Calculated properties

| compound | case | functional | remark | log10 of the equilibrium fractional coverage by the intact molecule, ignoring reactions (250 °C) |
|---|---|---|---|---|
| amorphous SiO₂ with 4.1×10¹⁴ OH/cm² | (benzene)(1,3-cyclohexadiene)ruthenium adsorbed on a full inhibitor layer of bis(dimethylamino)dimethylsilane (bound by SiMe2(NMe2)2 + H* → SiC4H12N* + C2H7N; 2.1 per nm²), less one molecule per cell,, 10 Pa gas pressure, 1.45 nm² cell | transition-state theory on r2SCAN+rVV10 | not checked against measurements; one patch of a glass that a learned potential made; the reference layer relaxed to a lower form; the slab has a lower form; with estimated vibrations | -7.3 |